Computed values

Calculations on Se on O's site in monoclinic HfO2 (P21/c) (on the O site with 3 Hf neighbours at a mean 2.08 Å, net spin 0 μB at charge +4 and 1 μB at charge +3, in a metastable form at charge +4) with HSE06 (remark: it has rearranged away from the named sites; one charge is never the lowest (negative U); the host also self-traps holes; such barriers missed their lab check, and real ones can be far lower) yield a ΔE_b for hole capture, q = +3 (classical, from potential energy curves along the configuration coordinate) of 0.00 eV and a Marcus barrier height for hole trapping at the defect with charge +3 of 0.00 eV. Calculations on Sn on Ga's site next to a vacancy of N in wurtzite GaN (P63mc) (net spin 1 μB at charge +1 and 0 μB at charge 0) with r²SCAN (remark: such barriers missed their lab check, and real ones can be far lower) yield a classical barrier to electron trapping by the defect in charge state +1, from configuration-coordinate curves of 0.04 eV, a Marcus barrier for conduction-band electron capture by the +1 charge state of 0.04 eV, a ΔE_b for hole capture, q = 0 (classical, from potential energy curves along the configuration coordinate) of 0.80 eV and a Marcus barrier height for hole trapping at the defect with charge 0 of 0.68 eV. Calculations on Ge_{i} in diamond cubic Si (total spin moment of 1 μB in the +1 charge state and 0 μB in the 0 charge state, with a metastable structure in the +1 charge state) with r²SCAN (remark: one charge is never the lowest (negative U); one vibration describes it poorly; from an extrapolated curve; such barriers missed their lab check, and real ones can be far lower) yield a classical barrier to electron trapping by the defect in charge state +1, from configuration-coordinate curves of 0.26 eV. With HISS, we obtain for Te_{O} in β-Ga2O3 (O site with Ga coordination number 3 and average bond distance 1.91 Å, supercell moment 1 μB for charge +1, 0 μB for charge 0) (remark: one charge is never the lowest (negative U); such barriers missed their lab check, and real ones can be far lower) a classical barrier to electron trapping by the defect in charge state +1, from configuration-coordinate curves of 0.61 eV and a Marcus barrier for conduction-band electron capture by the +1 charge state of 0.66 eV. Calculations on vanadium incorporated on the In sublattice in c-In2O3 (In site with O coordination number 6 and average bond distance 2.19 Å, supercell moment 1 μB for charge +1, 2 μB for charge 0) with DD-r2SCAN (remark: the carrier changes its orbital on the way; the host also self-traps holes; from an extrapolated curve; such barriers missed their lab check, and real ones can be far lower) yield a ΔE_b for hole capture, q = 0 (classical, from potential energy curves along the configuration coordinate) of 0.40 eV. Calculations on Hf_{C} in diamond (C) (net spin moment: 1 μB for charge +1, 0 μB for charge 0) with r²SCAN (remark: the carrier changes its orbital on the way; from an extrapolated curve; such barriers missed their lab check, and real ones can be far lower) yield a ΔE_b for hole capture, q = 0 (classical, from potential energy curves along the configuration coordinate) of 0.01 eV. Calculations on F_{i} in monoclinic ZrO2 (#14) (total spin moment of 1 μB in the 0 charge state and 0 μB in the -1 charge state, with a metastable structure in the 0 charge state) with DD-r2SCAN (remark: such barriers missed their lab check, and real ones can be far lower) yield a classical barrier to electron trapping by the defect in charge state 0, from configuration-coordinate curves of 1.09 eV and a Marcus barrier for conduction-band electron capture by the 0 charge state of 1.27 eV. With r²SCAN, we obtain for Tc on Ga's site in InGaZnO4 (P2/m) (with its cations ordered, net spin 1 μB at charge +3 and 2 μB at charge +2) (remark: one charge would lose its carrier to a band; from an extrapolated curve; such barriers missed their lab check, and real ones can be far lower) a classical barrier to electron trapping by the defect in charge state +3, from configuration-coordinate curves of 0.42 eV, a Marcus barrier for conduction-band electron capture by the +3 charge state of 0.57 eV and a Marcus barrier height for hole trapping at the defect with charge +2 of 0.33 eV.